Simulation summary

When TaGe2 [P6222] is calculated with DFT-LDA (remark: doubtful: it includes the strain energy of another functional's geometry), the energy of formation is -0.32 eV/atom.
When a two-dimensional crystal of ZrSn$_2$S$_6$ is calculated with SCAN, the ionization energy is 7.00 eV.